- ordered In₀.₇₅Ga₀.₂₅Se₀.₅S₀.₅ (P3m1), at a pressure of 1.5 GPa: PET-MAD-S 1.6+D3(BJ) (machine-learned potential) lowest zone-centre optic mode frequency (negative when imaginary) 24.79 cm-1
- AsSbSeTe₂, sheet, under an in-plane biaxial strain of +1.5%: GGA-PBEsol electron affinity χ 4.5 eV